crystal, space group, system, method, result
η2-AlCu, -, -0.8% uniaxial strain along [100], PBEsol, distance from Cu to its farthest first-shell neighbor 2.779 Å; mean lateral strain ε_lat 0.191 %
vesignieite BaH2Cu3V2O10, C2/m, -1% biaxial strain in the (010) plane, PBEsol, distance from Cu to its farthest first-shell neighbor 1.970 Å; relative change in the (010) interplanar spacing 1.325 %
Cu4Al3, C2/m, -2% biaxial strain in the (001) plane, r2SCAN, distance from Cu to its farthest first-shell neighbor 2.684 Å; relative change in the (001) interplanar spacing 2.305 %
RuCuAl4, Cmmm, +2% biaxial strain in the (100) plane, LDA, distance from Cu to its farthest first-shell neighbor 3.140 Å; relative change in the (100) interplanar spacing -1.719 %